Calculated properties

hexagonal Ba3NiSb2O9 (P63/mmc) by r²SCAN+U -> net magnetization 0.0 μ_B/atom
Ca4GaN (Cmcm) by r²SCAN+rVV10 -> net magnetization 0.0 μ_B/atom
hexagonal hafnium cobalt phosphide (Hf2Co12P7) (P-6) by r2SCAN meta-GGA -> net magnetization 0.3 μ_B/atom
Ba6Mo3O14 (P3) by r²SCAN+U -> net magnetization 0.0 μ_B/atom
cubic calcium copper iridium oxide (CaCu3Ir4O12) (Im-3) by r2SCAN meta-GGA -> net magnetization 0.0 μ_B/atom
orthorhombic chromium(II) orthosilicate (Fddd) by r²SCAN+U -> net magnetization 0.0 μ_B/atom
pyrite-type manganese diselenide by r2SCAN meta-GGA -> net magnetization 0.0 μ_B/atom; vs experiment: MnSe2 (P-3m1): saturation moment per atom = 1.3 μB (monolayer, film, approximate, MBE-grown on GaSe-seeded GaAs)
monoclinic bismuth manganese oxide (Bi12MnO20) (C2) by r²SCAN+U -> net magnetization 0.1 μ_B/atom
tetragonal nickel niobate (P42/mnm) by r²SCAN+U -> net magnetization 0.0 μ_B/atom
GeMoO4 (I41md) by r2SCAN meta-GGA -> net magnetization 0.3 μ_B/atom
triclinic sodium technetium chloride (NaTcCl4) (P-1) by r²SCAN+rVV10 -> net magnetization 0.0 μ_B/atom
orthorhombic barium iridium oxide (Ba2IrO5) (Pnma) by r2SCAN meta-GGA -> net magnetization 0.0 μ_B/atom
monoclinic platinum chromium telluride (PtCrTe4) (P2/m) by r²SCAN+rVV10 -> net magnetization 0.0 μ_B/atom
tetragonal ordered Rb0.5K0.5FeP (P4mm) by r²SCAN+rVV10 -> net magnetization 0.0 μ_B/atom
monoclinic yttrium tungsten oxide (Y5W2O12) (C2/m) by r²SCAN+U -> net magnetization 0.1 μ_B/atom
rhombohedral Ba-Pd-Al compound Ba2PdAl (R3m) by r²SCAN+rVV10 -> net magnetization 0.2 μ_B/atom